Calculated properties

r2SCAN+D3 predicts that α-Fe$_{2}$O$_{3}$ (space group R$\bar{3}$c, no. 167) has an a of 4.999 Å and a lattice parameter c of 13.725 Å. In the lab, it shows a = 5.04, c = 13.76 Å (hematite).